Compound & Space group & Case & Functional & Remark & Result \\
\hline
orthorhombic Ti$_2$RuPt$_5$ & Pbam, orthorhombic & neutral titanium-on-platinum antisite (site 3 of 3), 32 atoms per supercell & HSE12s & - & DOS near E$_F$ (about ±0.4 eV) 0.369 states/eV per atom \\
AgCuAl2Te4 & I-4 & Bi substituting for Te, 1 in 16 & optB88-vdW & doubtful: it includes the strain energy of another functional's geometry & energy of substitution 1.58 eV \\